DFT results

| compound | symmetry | case | method | remark | surface energy [J/m2] |
|---|---|---|---|---|---|
| CdHgS2 | I-42d | (110) surface, 4.1 Å film | HSE06 | - | 0.23 |
| cubic Cs₂AgRhF₆(110) surface | Fm-3m, #225 | film 9.3 angstroms in thickness | HSE06 | - | 0.34 |
| monoclinic Rb₂SrSn₂Se₄(010) surface | C2/m, #12 | film 8.4 angstroms in thickness | PBEsol | - | 0.33 |
| cubic Cs₂KRhCl₆(110) surface | Fm-3m, #225 | film 7.4 angstroms in thickness | PBEsol | - | 0.19 |
| Mg4CuZn | I422 | (100) surface, 16.4 Å film | HSE12s | doubtful: it includes the strain energy of another functional's geometry | 0.95 |
| TaNb2Mo5 | I4/mmm | (100) surface, 9.0 Å film | PBEsol | - | 2.94 |
| rhombohedral Sc₂GeS(10-10) surface | R-3m, #166 | film 6.4 angstroms in thickness | HSE06 | doubtful: it includes the strain energy of another functional's geometry | 1.57 |
| hexagonal Mg₆In₂Ga(10-10) surface | P-62m, #189 | film 6.9 angstroms in thickness | HSE06 | doubtful: it includes the strain energy of another functional's geometry | 0.66 |